At the r²SCAN+U fit to orders level, LiCrVF₆ in P-31c (transition: Curie) shows a mean-field Curie temperature by the fit to orders of 95 K, a Curie-Weiss temperature by the fit to orders of 95 K, a magnon bandwidth by the fit to orders of 33 meV and a spin-wave stiffness by the fit to orders of 33 meV Å².